Computed values

| formula | symmetry | system | method | result |
|---|---|---|---|---|
| Ag35Sr | #187 | (11-20) surface | r2SCAN | surface energy 0.86 J/m2 |
| La3InO6 | P21/c | - | r2SCAN | calculated least direct gap 4.70 eV |
| FeMn4V5 | #166 | - | r2SCAN | largest atomic moment 2.81 μB; magnetisation 0.16 T; size of the spin polarisation at Fermi level 2 % |
| Al13Mg16 | #217 | (110) surface | r2SCAN | work function 3.79 eV |
| GeW2Se4S | P3m1 | - | r2SCAN | net magnetic moment 0.00 μB/atom |
| ZnRu2Co | #187 | - | r2SCAN | shear modulus 104 GPa; Young's modulus 270 GPa |
| MgB2C2 | Pnnm | - | HSE06 | net magnetic moment 0.00 μB/atom |
| LaTlTe2 | #166 | - | r2SCAN+rVV10 | formation energy -1.32 eV/atom |
| K2NiC2N2 | #136 | - | HSE06 | calculated least direct gap 2.33 eV |
| takedaite (tricalcium borate) | - | - | r2SCAN0 | net magnetic moment 0.00 μB/atom |
| Pb2Bi2Cu2O4TeSe | Pmma | - | r2SCAN+rVV10 | calculated excess of a free layer's least direct gap over its band gap 0.20 eV; depth of a free layer's highest filled level below the vacuum's 2.67 eV; step in the vacuum level across a free layer 0.00 eV; calculated excess of a free layer's band gap over the crystal's 0.40 eV; net moment of a free layer 0 μB per nm² |
| Ta2CsSe4 | #59 | - | r2SCAN | volume 27.8 Å³/atom |